DFT results

## cluster of 5 Ta atoms on the clean β-Si3N4(0001) surface, lowest heaped or upright form
r2SCAN+rVV10 results
remark: an atom lies within the surface; the surface is metastable, as it has a lower form
closest Ta···Ta contact within the cluster: 2.47 Å
min. distance to a surface nitrogen atom: 2.12 Å
Σq_Bader over the cluster atoms: 3.42 e
net spin magnetization of the cluster by Hirshfeld partitioning: 2.8 μB
cluster/support interaction energy with the isolated cluster kept at its adsorbed geometry (positive for attraction): 15.68 eV